* Nb4W3Mo2 in P-3m1, (10-10) surface, 15.6 Å film: DFT (PBEsol) DOS near E<sub>F</sub> (about ±0.2 eV) 0.739 states/eV per atom
* tetragonal Ti<sub>5</sub>MoRu<sub>4</sub> in #123, (101) facet, d<sub>slab</sub> = 12.0 Å: DFT (PBEsol) DOS near E<sub>F</sub> (about ±0.2 eV) 0.626 states/eV per atom
* MnCoB2 in Pmc21, (010) surface, 4.0 Å film: DFT (PBEsol) DOS near E<sub>F</sub> (about ±0.2 eV) 0.313 states/eV per atom, maximum site-projected spin moment 3.017 Bohr magnetons
* (100) tetragonal URh2Ge2 surface in No. 129, 6.2 Å thick film: rVV10 (remark: not the ground state) DOS near E<sub>F</sub> (about ±0.2 eV) 1.279 states/eV per atom, electron spin polarization in an energy window around E<sub>F</sub> 47.55 %
* Ta<sub>2</sub>Pt<sub>4</sub>Ni<sub>3</sub>, (001)-oriented slab, thickness ≈ 8 Å, indices referred to the ordered cell, Pd substituted for the outermost Ni: DFT (PBEsol) DOS near E<sub>F</sub> (about ±0.2 eV) 0.902 states/eV per atom
* Y3PdCu2 in P4/mmm, (110) surface, 7.3 Å film: DFT (PBEsol) DOS near E<sub>F</sub> (about ±0.2 eV) 0.824 states/eV per atom
* orthorhombic Co<sub>5</sub>Cu<sub>2</sub> in #71, (100) facet, d<sub>slab</sub> = 3.7 Å: AM05 DOS near E<sub>F</sub> (about ±0.2 eV) 1.531 states/eV per atom, electron spin polarization in an energy window around E<sub>F</sub> -74.37 %, maximum site-projected spin moment 1.904 Bohr magnetons
* cubic MgAgSn in #216, (110) facet, d<sub>slab</sub> = 13.7 Å: r2SCAN+SOC DOS near E<sub>F</sub> (about ±0.2 eV) 0.475 states/eV per atom
* hexagonal chromium monogermanide (CrGe) in #191, (10-10) facet, d<sub>slab</sub> = 14.3 Å: HISS DOS near E<sub>F</sub> (about ±0.2 eV) 0.317 states/eV per atom
* CoNi in P-6m2, (11-20) surface, 3.7 Å film: BEEF-vdW DOS near E<sub>F</sub> (about ±0.2 eV) 1.779 states/eV per atom, electron spin polarization in an energy window around E<sub>F</sub> -80.60 %, maximum site-projected spin moment 1.957 Bohr magnetons
* HfAu4Ga in Cmmm, (100) surface, 9.8 Å film: TASK DOS near E<sub>F</sub> (about ±0.2 eV) 0.384 states/eV per atom
* orthorhombic ordered Zr<sub>0.4</sub>Ti<sub>0.6</sub>N in #71, (010) facet, d<sub>slab</sub> = 4.4 Å: HISS (remark: doubtful) DOS near E<sub>F</sub> (about ±0.2 eV) 0.400 states/eV per atom